| Crystal | System | Theory | Result |
|---|---|---|---|
| pair of neutral V and W atoms in vacuum | lowest unrestricted SCF solution located | scalar-relativistic r2SCAN | S² expectation value at an internuclear distance of 0.3 Å 3.77; S² expectation value at an internuclear distance of 0.35 Å 3.76; S² expectation value at an internuclear distance of 0.4 Å 0.76; S² expectation value at an internuclear distance of 0.45 Å 0.76; S² expectation value at an internuclear distance of 0.5 Å 0.75; S² expectation value at an internuclear distance of 0.6 Å 0.75 |
| an isolated pair of neutral Na and Fe atoms | lowest electronic state found, spin-unrestricted | scalar-relativistic r2SCAN | S² expectation value at an internuclear distance of 0.15 Å 0.78; S² expectation value at an internuclear distance of 0.2 Å 0.77; S² expectation value at an internuclear distance of 0.25 Å 0.75; S² expectation value at an internuclear distance of 0.3 Å 0.75; S² expectation value at an internuclear distance of 0.35 Å 0.78; S² expectation value at an internuclear distance of 0.4 Å 0.78 |
| an isolated pair of neutral Br and Re atoms | lowest electronic state found, spin-unrestricted | scalar-relativistic r2SCAN | S² expectation value at an internuclear distance of 0.8 Å 2.01; S² expectation value at an internuclear distance of 0.9 Å 2.01; S² expectation value at an internuclear distance of 1 Å 2.03; S² expectation value at an internuclear distance of 1.1 Å 0.00; S² expectation value at an internuclear distance of 1.2 Å 0.00; S² expectation value at an internuclear distance of 1.3 Å 0.00 |
| pair of neutral Li and Be atoms in vacuum | lowest unrestricted SCF solution located | scalar-relativistic r2SCAN | S² expectation value at an internuclear distance of 0.6 Å 3.75; S² expectation value at an internuclear distance of 0.7 Å 3.75; S² expectation value at an internuclear distance of 0.8 Å 3.75; S² expectation value at an internuclear distance of 0.9 Å 3.75; S² expectation value at an internuclear distance of 1 Å 3.75; S² expectation value at an internuclear distance of 1.1 Å 3.75 |
| an isolated pair of neutral Cu and Sn atoms | lowest electronic state found, spin-unrestricted | scalar-relativistic r2SCAN | S² expectation value at an internuclear distance of 0.3 Å 0.76; S² expectation value at an internuclear distance of 0.35 Å 0.75; S² expectation value at an internuclear distance of 0.4 Å 0.75; S² expectation value at an internuclear distance of 0.45 Å 0.76; S² expectation value at an internuclear distance of 0.5 Å 0.76; S² expectation value at an internuclear distance of 0.6 Å 0.76 |
| an isolated pair of neutral V and Y atoms | lowest electronic state found, spin-unrestricted | scalar-relativistic r2SCAN | S² expectation value at an internuclear distance of 1.2 Å 1.00; S² expectation value at an internuclear distance of 1.3 Å 1.00; S² expectation value at an internuclear distance of 1.4 Å 1.00; S² expectation value at an internuclear distance of 1.5 Å 1.00; S² expectation value at an internuclear distance of 1.6 Å 1.00; S² expectation value at an internuclear distance of 1.8 Å 2.06 |
| an isolated pair of neutral Al and Sn atoms | lowest electronic state found, spin-unrestricted | scalar-relativistic r2SCAN | S² expectation value at an internuclear distance of 0.6 Å 0.76; S² expectation value at an internuclear distance of 0.7 Å 0.77; S² expectation value at an internuclear distance of 0.8 Å 0.76; S² expectation value at an internuclear distance of 0.9 Å 0.76; S² expectation value at an internuclear distance of 1 Å 0.76; S² expectation value at an internuclear distance of 1.1 Å 0.76 |
| pair of neutral Co and Re atoms in vacuum | lowest unrestricted SCF solution located | scalar-relativistic r2SCAN | S² expectation value at an internuclear distance of 0.7 Å 6.03; S² expectation value at an internuclear distance of 0.8 Å 6.02; S² expectation value at an internuclear distance of 0.9 Å 6.04; S² expectation value at an internuclear distance of 1 Å 6.08; S² expectation value at an internuclear distance of 1.1 Å 6.10; S² expectation value at an internuclear distance of 1.2 Å 2.01 |
| pair of neutral F and Ru atoms in vacuum | lowest unrestricted SCF solution located | scalar-relativistic r2SCAN | S² expectation value at an internuclear distance of 0.2 Å 3.75; S² expectation value at an internuclear distance of 0.25 Å 3.75; S² expectation value at an internuclear distance of 0.3 Å 3.75; S² expectation value at an internuclear distance of 0.35 Å 3.76; S² expectation value at an internuclear distance of 0.4 Å 3.76; S² expectation value at an internuclear distance of 0.45 Å 3.76 |
| pair of neutral Ne and Ge atoms in vacuum | lowest unrestricted SCF solution located | scalar-relativistic r2SCAN | S² expectation value at an internuclear distance of 1.6 Å 2.01; S² expectation value at an internuclear distance of 1.8 Å 2.01; S² expectation value at an internuclear distance of 2 Å 2.01; S² expectation value at an internuclear distance of 2.2 Å 2.01; S² expectation value at an internuclear distance of 2.4 Å 2.01; S² expectation value at an internuclear distance of 2.6 Å 2.00 |
| pair of neutral Al and Ag atoms in vacuum | lowest unrestricted SCF solution located | scalar-relativistic r2SCAN | S² expectation value at an internuclear distance of 1.8 Å 0.00; S² expectation value at an internuclear distance of 2 Å 0.00; S² expectation value at an internuclear distance of 2.2 Å 0.00 |
| pair of neutral Co and W atoms in vacuum | lowest unrestricted SCF solution located | scalar-relativistic r2SCAN | S² expectation value at an internuclear distance of 1.3 Å 3.77; S² expectation value at an internuclear distance of 1.4 Å 3.78; S² expectation value at an internuclear distance of 1.5 Å 3.79; S² expectation value at an internuclear distance of 1.6 Å 3.79; S² expectation value at an internuclear distance of 1.8 Å 3.80; S² expectation value at an internuclear distance of 2 Å 4.95 |